First-principles data

DFT-PBEsol run on Mo3IrN [Pm-3m] finished: density of states within about 0.2 eV of the Fermi energy = 0.880 states/eV per atom, polycrystalline shear modulus in the Voigt-Reuss-Hill approximation = 178.3 GPa, polycrystalline Young's modulus (Hill) = 452.4 GPa, C11 = 649.5 GPa, C12 = 164.3 GPa, C44 = 144.8 GPa
SevenNet-0 (machine-learned potential) run on Y3Pd2Mg [P4/mmm] (remark: without LO-TO splitting) finished: highest optical phonon frequency at Γ = 183 cm^-1
r2SCAN+rVV10 run on UNi4Al [F-43m], +3% equibiaxial strain in (001) (remark: doubtful: the average over energy may be far from the value at the Fermi level itself, and can even change the other way) finished: density of states within about 0.2 eV of the Fermi energy = 1.197 states/eV per atom
rVV10 run on AlOBr [Pmmn] finished: hole conductivity effective mass (directional harmonic mean) = 1.096 m_0, polycrystalline shear modulus in the Voigt-Reuss-Hill approximation = 32.50 GPa, polycrystalline Young's modulus (Hill) = 80.66 GPa, ν_VRH = 0.241
LMBJ run on γ-indium monoselenide, uniaxial [1-100] strain of +1% finished: theoretical minimum vertical band gap = 1.247 eV [observed: unstrained InSe (rhombohedral, R3m): smallest direct gap = 1.35 eV]
DFT-HSE06 run on CoC4N2H4Br2 [Cmmm] (remark: doubtful) finished: hole conductivity effective mass (directional harmonic mean) = 0.957 m_0
rVV10 run on C2H18CdN2O12S2 [P-1], -0.8% equibiaxial strain in (001) finished: theoretical minimum vertical band gap = 4.570 eV
DFT-HSE06 run on BaPdS2 [Cmcm], -1% biaxial strain in the (001) plane finished: cell parameter a = 6.755 Å, cell parameter along the b axis = 10.53 Å, lattice parameter c = 5.734 Å, volumetric mass density = 5.015 g/cm3, mean nearest-neighbour (NN) spacing = 2.547 Å, minimum first-shell coordination distance d_min of Ba = 3.123 Å
DFT-HSE06 run on MoAu5 [P-62m], -1% equibiaxial strain in (0001) finished: theoretical energy band gap = 0.0 eV
BEEF-vdW run on HgInGa4Se8 [P-42m] finished: mean atomic volume = 28 Å³/atom
ωB97X run on YGaCO [P6_3mc] finished: theoretical energy band gap = 7.0 eV
DFT-PBEsol run on Au2In2Sb [P3m1] finished: theoretical energy band gap = 0.0 eV